## PtGaAl (space group F-43m)
r2SCAN results
plasma frequency ω$_p$: 8.39 eV
square root of the mean-square Fermi velocity: 11.3 ×10⁵ m/s
ρ$_{0λ}$ product: 8.15 ×10⁻¹⁶ Ω m²

## Sr$_2$Ir$_3$PtSn$_4$ (space group P-4m2)
r2SCAN results
plasma frequency ω$_p$: 3.21 eV
square root of the mean-square Fermi velocity: 3.59 ×10⁵ m/s
ρ$_{0λ}$ product: 19.0 ×10⁻¹⁶ Ω m²
minimum plasma frequency: 1.98 eV
maximum Drude plasma frequency: 3.67 eV
ρλ product along the best axis: 14.8 ×10⁻¹⁶ Ω m²

## Sr$_3$IrIn (space group Pmmn)
r2SCAN results
plasma frequency ω$_p$: 2.44 eV
square root of the mean-square Fermi velocity: 3.33 ×10⁵ m/s
ρ$_{0λ}$ product: 31.1 ×10⁻¹⁶ Ω m²
minimum plasma frequency: 1.72 eV
maximum Drude plasma frequency: 2.77 eV
ρλ product along the best axis: 24.2 ×10⁻¹⁶ Ω m²

## Y$_2$NbRh$_3$ (space group R-3m)
r2SCAN results
plasma frequency ω$_p$: 4.89 eV
square root of the mean-square Fermi velocity: 6.04 ×10⁵ m/s
ρ$_{0λ}$ product: 12.7 ×10⁻¹⁶ Ω m²
minimum plasma frequency: 4.75 eV
maximum Drude plasma frequency: 5.17 eV
ρλ product along the best axis: 11.5 ×10⁻¹⁶ Ω m²

## MgAg$_2$In (space group Fm-3m)
r2SCAN results
plasma frequency ω$_p$: 7.83 eV
square root of the mean-square Fermi velocity: 14.8 ×10⁵ m/s
ρ$_{0λ}$ product: 12.1 ×10⁻¹⁶ Ω m²

## BaPtCd2 (space group Cmcm)
r2SCAN results
plasma frequency ω$_p$: 3.80 eV
square root of the mean-square Fermi velocity: 5.29 ×10⁵ m/s
ρ$_{0λ}$ product: 20.7 ×10⁻¹⁶ Ω m²
minimum plasma frequency: 2.69 eV
maximum Drude plasma frequency: 4.30 eV
ρλ product along the best axis: 15.8 ×10⁻¹⁶ Ω m²

## CaNi$_3$RhC (space group P6/mmm)
r2SCAN results
plasma frequency ω$_p$: 2.26 eV
square root of the mean-square Fermi velocity: 2.15 ×10⁵ m/s
ρ$_{0λ}$ product: 22.8 ×10⁻¹⁶ Ω m²
minimum plasma frequency: 1.94 eV
maximum Drude plasma frequency: 2.79 eV
ρλ product along the best axis: 14.9 ×10⁻¹⁶ Ω m²

## Zr$_4$Fe$_5$Al (space group P4/mmm)
r2SCAN results
plasma frequency ω$_p$: 2.89 eV
square root of the mean-square Fermi velocity: 3.84 ×10⁵ m/s
ρ$_{0λ}$ product: 24.5 ×10⁻¹⁶ Ω m²
minimum plasma frequency: 1.50 eV
maximum Drude plasma frequency: 3.38 eV
ρλ product along the best axis: 18.3 ×10⁻¹⁶ Ω m²